{"compound": "sapphire (Al2O3)", "system": "Bi-for-Al substitution, charge +1, spin 1/2, about C3 symmetry, nucleus: Al with 6 O at 1.84 to 1.98 Å, 3.23 Å from the atom with the most spin, mean of 3 alike", "method": "HSE06 hybrid DFT", "remark": "the isotropic part lacks core polarization", "principal ²⁷Al hyperfine value (smallest in size) [MHz]": -4.07, "principal ²⁷Al hyperfine value (middle in size) [MHz]": -5.03, "principal ²⁷Al hyperfine value (largest in size) [MHz]": -5.66}